Simulation summary

quartz-type germanium(IV) oxide, Mg_Ge center, charge -1, spin 1/2, about C2 symmetry, nucleus: Mg with 4 O at 1.87 to 1.97 Å, part of the defect, 1.96 Å from the atom with the most spin by DFT-HSE06 (remark: the isotropic part lacks core polarization) => ²⁵Mg HFC principal component A_ii (smallest in magnitude) 4.10 MHz, ²⁵Mg HFC principal component A_ii (middle in magnitude) 4.13 MHz, principal value of A(²⁵Mg) with the greatest magnitude 4.49 MHz
(0001)-oriented wurtzite AlN between shorted (111)-oriented platinum electrodes, 8 cation planes thick, fcc Pt strained to fit the film, abrupt single-domain model, with 1 N removed and 1 O added for each outermost cation at its top interface by r²SCAN+rVV10 (remark: not checked against measurements; an electrode reconstructed; such voltages were far off in lab checks, mostly with the wrong sign) => built-in voltage (Φ_Bn,top − Φ_Bn,bottom)/q at D = 0 -1.74 V
α-cristobalite SiO₂(101) surface with 4.9 single silanol groups per nm², band of the Si-O stretch of OH bonded to Si (mixed with the bend of OH bonded to Si; motion of the slab's own bonds; the lower in wavenumber of 2 such; 2 modes per cell) at the reacting site before the step O-SiMe3* + SiH2(NEt2)2 → O-SiH2(NEt2)* + SiMe3(NEt2) (earlier: SiMe3(NMe2) binds at O-H and loses NMe2 as HNMe2), simulation cell of 1.6 nm² by DFT-PBEsol => mean length of the bonds involved in the stretch 1.643 angstrom
V_Si in the near-interface region of an amorphous SiO₂/amorphous InGaZnO₄ heterostructure, distance from interface 1 into the amorphous SiO₂: 1.8 Å by DFT-HSE06 (remark: one site in one model; a metastable level; the defect moves or rebonds away from this site; includes a wider rearrangement of the stack; an unsure charge correction; this method missed its lab check) => E(-3/-4) − E_V, with E_V of amorphous InGaZnO₄ 1.24 eV
bilayer of H-MoSTe (Te-Mo-S from the bottom) on H-MoSTe (S-Mo-Te from the bottom) sliding from AbA BcB to AbA CaC stacking, atomic planes listed from the bottom, A/B/C for anions and a/b/c for cations by DFT (LDA) (remark: the same calculation in r2SCAN+rVV10 missed its lab check) => shear domain wall width (Frenkel-Kontorova model) 3.93 nm
Mo_Al at the Σ5 (310)[001] STGB in L1₂ Al₃Sc, one solute per 1.06 nm² of GB, occupying the most loosely packed Al site by DFT-r2SCAN (remark: not checked against measurements) => segregation energy relative to a substitutional site in bulk Al₃Sc (negative = favorable segregation) 0.23 eV
initially bare Al(110), then modified (added F: 6.7 per nm²), recoil ejection of F from the surface, kick along the outward normal to the F atom, which has 1 F-Al bond to the surface and is outermost, 0.90 nm² cell at 0 K, one trajectory after a recoil of 8.173 eV by r²SCAN molecular dynamics => ΔE_pot at 6.17 fs 1.82 eV, ΔE_pot at 13.52 fs 3.78 eV, ΔE_pot at 21.04 fs 5.01 eV, ΔE_pot at 32.37 fs 6.08 eV, ΔE_pot at 46.26 fs 6.60 eV, ΔE_pot at 59.25 fs 6.56 eV
rhombohedral LaAlO3 in R-3c, F on O's site next to a vacancy of La, in its lowest form at each charge by DD-r²SCAN (remark: rough, as the host's stress is far from linear; not checked against measurements) => shift per unit pressure of the (0/-1) defect level measured from the valence band edge, E_T − E_V -4 meV/GPa, pressure dependence of the (0/-1) level depth below E_C, d(E_C − E_T)/dP -5 meV/GPa
gaseous Ni(CO)4, name: tetracarbonylnickel by B2GP-PLYP-D3(BJ)//ωB97X-D3(BJ) (remark: this method's mean absolute error is over its lab check's limit; spin-contaminated; the ion is at best metastable) => adiabatic electron affinity (EA_a) -0.46 eV
θ-Al2O3 in C2/m, Pt migration by the interstitial mechanism, path: the lowest for long-range travel along one line, charge 0 by DFT-HSE06 (remark: not checked against measurements) => diffusion barrier 0.96 eV, migration volume ΔV_m = ∂E_m/∂P 2.0 Å³, strain derivative of the migration barrier for biaxial strain in the (001) plane (tensile positive) -46 meV/%, dE_m/dε (uniaxial stress ∥ [100], tensile ε > 0) -15 meV/%
SiCl₂F(ads) → SiCl₂(ads) + F(ads) on HfSi(210) (Si termination, b < c < a setting) by harmonic transition-state theory on RPBE//rev-vdW-DF2 => log10 k_fwd (s⁻¹) at 200 °C 7.9, log10 k_fwd (s⁻¹) at 300 °C 8.8, log10 k_fwd (s⁻¹) at 400 °C 9.4, log10 of the reverse rate constant in s⁻¹ at 300 °C, per site at unit coverages 8.3
bare Si(100), with buckled dimers (p(2×2)), C atom (in C6H16NSi; bonded to 3 H and C; one of 4 alike) of reacted SiH3(NiPr2) (split into C6H16NSi (on Si) and H (on Si)), coverage 0.85 per nm² by HSE06 ΔSCF on r²SCAN+rVV10 geometries (remark: not checked against measurements; other products may be lower) => BE(C 1s) − BE(C 1s, C bonded to 3 H and C in SiH₃(NiPr₂) gas) 0.20 eV